Simulation summary

According to HSE06, iron at an interstitial site adjacent to hydrogen at an interstitial site in Si (charge +1, spin 1, about Cs symmetry, nucleus: Si with 1 H at 1.64 Å, 4 Si at 2.36 to 2.55 Å and 1 Fe at 2.44 Å, 2.44 Å from the atom with the most spin) has a Voronoi spin population of the atom of -0.062 electrons, an integrated s spin density inside the atomic PAW sphere of -0.006 electrons, a site-projected net spin of p character (PAW sphere) of -0.007 electrons and an atomic d spin population ρ_d (PAW sphere) of -0.013 electrons.